compound; symmetry; case; theory; remark; result
Cs5CuSb2 (cesium copper antimonide); R-3m, No. 166; (11-20)-oriented surface, 9.5 Å slab; HSE03; -; calculated minimum direct band gap 0.437 eV
BaIr4In6; -; (001) film, about 10 Å thick (on the ordered crystal's own axes), with Al for the outermost In; HSE06; doubtful: this k-mesh is coarse for a metal; work function 3.79 eV
Sc-Ru-Pd compound Sc5RuPd4; P4/mmm, No. 123; (110)-oriented surface, 4.6 Å slab; vdW-DF-C09; -; density of states within about 0.2 eV of the Fermi energy 0.662 states/eV per atom
Y-Pt-Ga compound Y2PtGa2; C2/m, No. 12; (010)-oriented surface, 4.3 Å slab; r²SCAN; -; density of states within about 0.2 eV of the Fermi energy 0.854 states/eV per atom
In5Al3P7Sb; Pm, No. 6; neutral aluminum-on-indium antisite (site 2 of 5), 32-atom supercell, referenced to the pure elements; HSE06; doubtful: it includes the strain energy of another functional's geometry; E_form -0.74 eV
CdHgZn2Se4 (cadmium mercury zinc selenide); Pmm2, No. 25; lithium at the mercury position, 1 out of 4; PBEsol+D3; doubtful: it includes the strain energy of another functional's geometry; ΔE_sub -1.07 eV
In2Ga5As2Sb5; P1, No. 1; silicon at the gallium position (site 2 of 5), 1 out of 10; HSE06; -; calculated E_LUMO − E_HOMO 0.000 eV
Ba4P2S; I41/amd, No. 141; -; DD-r2SCANH; -; "calculated max. energy gap near EF 2.281 eV; calculated E_LUMO − E_HOMO 2.281 eV"
YSbS3; P21/m, No. 11; -; HISS; -; "calculated minimum direct band gap 1.778 eV; hole effective mass (harmonic mean over directions) 0.631 m₀"
CuSbAs2; I-42d; Ge substituting for Sb, 1 in 8; LDA; -; density of states within about 0.4 eV of the Fermi energy 0.203 states/eV per atom
Mg-Y-Sc compound MgY2Sc; P4mm, No. 99; neutral magnesium-on-scandium antisite, 32-atom supercell, referenced to the pure elements; OFR2; doubtful: it includes the strain energy of another functional's geometry; E_form -0.03 eV
ZrTiSn; P-62m; -; HSE06; -; calculated band-gap energy 0.00 eV
Ba-Mg-Au-Ga compound BaMgAuGa2; Imm2, No. 44; (010)-oriented surface, 11.4 Å slab; HSE06; doubtful: it includes the strain energy of another functional's geometry; surface energy per unit area 0.79 J m-2
Ir-Co compound Ir5Co3; Cmmm, No. 65; neutral cobalt-on-iridium antisite (site 1 of 3), cell size N_atoms = 32; MS1; -; "density of states within about 0.4 eV of the Fermi energy 1.076 states/eV per atom; spin polarization near EF 14.35 %; total spin moment ms of the cell 22.09 μB; maximum local spin moment 1.859 μB"
BiRhBr6; C2; sheet, 1 layer; LDA; doubtful; hole effective mass (harmonic mean over directions) 4.195 m₀
Ba2NH; P-3m1; As substituting for N, 1 in 9; SG4; -; ΔE_sub 0.10 eV